Calculated properties

Q: What does BEEF-vdW give for the (100) facet of YTi₂Co₂ (I4/mmm, tetragonal) (12.3 Å slab)?
A: The computed bandgap energy is 0.00 eV.